Simulation summary

Within PBEsol on HSE06 geometries, Nb on Ga's site in β-Ga2O3 (space group C2/m) (charge +1, spin 1/2, on the Ga site with 6 O at a mean 2.00 Å, about Cs symmetry, nucleus: Ga with 4 O at 1.82 to 1.85 Å, 3.35 Å from the atom with the most spin, mean of 2 alike) is found to have a nuclear quadrupole coupling constant (NQCC) of gallium-69 of 16.4 MHz and an atomic spin population (Voronoi partitioning) of 0.005 electrons. The Nᵢ–Mn_Ga center in alpha-gallium mononitride (charge -1, spin 2, about Cs symmetry, nucleus: Ga with 4 N at 1.92 to 1.96 Å, 3.07 Å from the atom with the most spin, mean of 2 alike) was studied in HSE, where its nuclear quadrupole coupling constant (NQCC) of gallium-69 equals -10.7 MHz, its EFG asymmetry parameter η equals 0.44, its atomic spin population (Voronoi partitioning) equals 0.006 electrons, its atomic s spin population ρ_s (PAW sphere) equals 0.002 electrons, its N_p↑ − N_p↓ in the atom's PAW sphere equals 0.002 electrons and its N_d↑ − N_d↓ in the atom's PAW sphere equals 0.002 electrons. The Ga_Sn–Ga_Sn center in rutile tin(IV) oxide (space group #136) (charge -1, spin 1/2, about Cs symmetry, nucleus: Ga with 6 O at 1.92 to 2.17 Å, part of the defect, 2.17 Å from the atom with the most spin) was studied in HSE, where its nuclear quadrupole coupling constant (NQCC) of gallium-69 equals -10.7 MHz, its EFG asymmetry parameter η equals 0.08, its atomic spin population (Voronoi partitioning) equals -0.006 electrons, its atomic s spin population ρ_s (PAW sphere) equals -0.002 electrons, its N_p↑ − N_p↓ in the atom's PAW sphere equals -0.004 electrons and its N_d↑ − N_d↓ in the atom's PAW sphere equals -0.001 electrons. The Sc_Hf–Ga_Hf center in ordered Hf₀.₅Zr₀.₅O₂ (space group #7) (polar orthorhombic phase, Hf and Zr in alternate (001) planes, charge -1, spin 1/2, about C1 symmetry, nucleus: Ga with 6 O at 1.98 to 2.06 Å, part of the defect, 2.0 Å from the atom with the most spin) was studied in r2SCAN on HSE06 geometries (remark: this charge is never the stable one), where its nuclear quadrupole coupling constant (NQCC) of gallium-69 equals 11.3 MHz and its atomic spin population (Voronoi partitioning) equals -0.010 electrons.